[r²SCAN+rVV10] MgAl2O4 (111) (Fd-3m) with a La (0001) (P63/mmc) overlayer: shortest distance across = 2.35 Å
[r²SCAN+rVV10] SrHfO3 (001) (Pnma) with a MgB2 (10-10) (P6/mmm) overlayer: shortest distance across = 1.41 Å, interface dipole = 1.39 eV